DFT results

Ta11Nb (Cmmm) / r²SCAN / reflectance (450 nm): 42 % / reflectance (550 nm): 35 % / reflectance (633 nm): 54 % / reflectance (650 nm): 61 %
hexagonal Pr-Au-Sn compound PrAuSn (P6₃mc, No. 186) / r²SCAN / absorption of a small sphere in water (400 to 700 nm): 14 μm²/μm³ / absorption of a small sphere in water (700 to 1350 nm): 2.2 μm²/μm³
tetragonal Ag-Zn-In compound Ag₆ZnIn (P4/mmm, No. 123) / r²SCAN / absorption of a small sphere in water (400 to 700 nm): 24 μm²/μm³ / absorption of a small sphere in water (700 to 1350 nm): 1.7 μm²/μm³
orthorhombic Sr₂SnSe₄ (strontium tin selenide) (Ama2, No. 40) / r²SCAN+rVV10 / energy above hull: 13 meV/atom / cohesive energy: 4.14 eV/atom / density: 4.81 g/cm³ / formation energy with spin-orbit coupling: -1.539 eV/atom